First-principles data

Calculations on the point defect I(Te) (site 3 of 4) in NbMo2Se2Te4 [P3m1, trigonal] (1 in 16) with rev-vdW-DF2 (remark: doubtful: it includes the strain energy of another functional's geometry) yield an energy of substitution of 0.22 eV.
With HSE06, we obtain for Cd substituting for Al (2-fold site) in RhAl5 [I4/mcm] (1 in 20) a D(E) averaged from about 0.4 eV below to about 0.4 eV above EF of 0.292 states/eV per atom.
With HSE06, we obtain for ordered GeS0.125Se0.25Te0.625 [P1, triclinic] a calculated energy of the lowest unoccupied state relative to the highest occupied state of 0.694 eV.
Calculations on a (10-11)-oriented surface of RhPt4 [R-3m, rhombohedral] (9.5 Å film) with r2SCAN yield a calculated band gap of 0.00 eV.
With TASK, we obtain for the neutral point defect V(K) in KPbIrH6 [P3m1, trigonal] (72-atom cell) a total spin moment per cell of 1 μ_B and a maximum atom-resolved spin moment of 0.162 μ_B.
Calculations on the point defect Ir(Co) (site 2 of 3) in Co5Cu2Al7 [P4/mmm, tetragonal] (20% Ir) with HSEsol (remark: doubtful: the cells may be in different spin or electronic states, so their differences needn't come from the stated change) yield a D(E) averaged from about 0.4 eV below to about 0.4 eV above EF of 0.208 states/eV per atom.
With vdW-DF-cx, we obtain for the point defect As(Sn) in antiperovskite Ca3SnO (1 in 8) (remark: doubtful) an energy of substitution of -0.31 eV.
Calculations on La4Y4Sc [I4/mmm, tetragonal] with OFR2 (remark: doubtful: it includes the strain energy of another functional's geometry) yield an enthalpy of formation of 0.05 eV/atom.